[r2SCAN-D4//ωB97X-D3(BJ)] gaseous Al(SH), name: (sulfanyl)aluminium (remark: not checked against measurements): IE_v = 8.36 eV, adiabatic ionisation potential (AIP) = 8.33 eV, vertical EA = 0.41 eV
[ωB97M-V//r2SCAN+rVV10] amorphous Si3N4 film surface with NH2 and NH site densities of 4.3 and 4.3 nm⁻², respectively, reaction N-H* + Ru(tmm)(CO)3 → N-Ru(CO)3(tmm·H)* (Ru(tmm)(CO)3 = tricarbonyl(trimethylenemethane)ruthenium) at a full inhibitor layer of methanesulfonic acid (bound by MeSO3H + NH2* → CH3SO3* + NH3; 3.4 per nm²), 1.16 nm² cell (remark: not checked against measurements; its edge-sharing tetrahedra may be unusually reactive; one patch of a glass that a learned potential made; the slab has a lower form): E(adsorbed products) − E(separated reactants) = 0.75 eV
[HSE06] t-HfO2 (space group P42/nmc) co-doped with 6.25% Gd and 3.12% Ti on cation sites plus 1.56% compensating V_O per O site, stress-free, one quasi-random Hf29Gd2TiO63 cell (remark: the same calculation in r2SCAN+rVV10 missed its lab check; the tetragonal cell is distorted, and is tetragonal only on average): tr(ε^S)/3 (static, relative) = 39.3, smallest principal component of the clamped static dielectric tensor = 20.5, intermediate principal static dielectric constant at constant strain = 46.0, largest principal static dielectric constant at fixed strain = 51.5
[r2SCAN on r2SCAN+rVV10 geometries] 180° polarization domain wall on the (010) plane of orthorhombic Hf0.889La0.056Ta0.056O2 (space group No. 29, Pca2_1), with the tetragonal pattern kept and the polar layers in register, one random arrangement of 216 sites (remark: not checked against measurements): mean barrier for the wall to move one step, held flat (with oxygen staying in its cation tetrahedron) = 85 mJ/m²
[r2SCAN] O at the Σ9 (114)[1-10] symmetric tilt grain boundary in fcc Cu, one solute atom per 1.08 nm² (remark: not checked against measurements): free surface segregation energy E_seg (bulk Cu interstitial reference, most stable site on either fracture surface, exothermic negative) = -2.13 eV
[HSE06 at r2SCAN's lattice] monoclinic HfO2 in P21/c, N on O's site next to Sr on Hf's site, charge -1, at a 3-fold site of O, C1 symmetry, local vibrational mode: the only one (remark: its lab check passed, but had no case like this; may lie within the host's longitudinal optical band): harmonic vibrational wavenumber = 893 cm⁻¹
[rev-vdW-DF2] SiICH3 adspecies on the Si termination of NbSi2(10-12) (remark: some starts fell apart, so it may be short-lived): q_ads (Bader) = -0.25 e, work function shift on adsorption at 1 adsorbate per 1.53 nm² = -0.59 eV, upper end of the adsorbate's harmonic vibrational spectrum = 3043 cm⁻¹
[r2SCAN] reduced-density amorphous InGaZnO4 (ρ = 4.75 g cm⁻³), O atom (bonded to 1 In, 1 Ga and 1 Zn; to 2 In, 1 Ga and 1 Zn without the defect; 2.78 Å from the defect) at an O vacancy holding one H (charge -1; as H on metal; the missing O was bonded to 2 In and 1 Ga; nearest metals Ga at 1.7 Å, In at 1.9 Å, Ga at 3.3 Å, Zn at 3.6 Å and In at 3.7 Å) (remark: such values missed their lab check; a learned potential made the glass; it may ionize in a larger cell; metals trap two of the electrons, and in HSE06 such forms are almost never as stable as charge +1): C_Q(¹⁷O) = 4.34 MHz, quadrupole asymmetry parameter η = 0.81